Simulation summary

Crystal; Symmetry; Method; Largest long-lived d-shell local moment in the paramagnetic state [Bohr magnetons]; Largest instantaneous d-electron local moment [Bohr magnetons]
trigonal NbS; P3m1; PBEsol+DMFT; 0.103; 1.719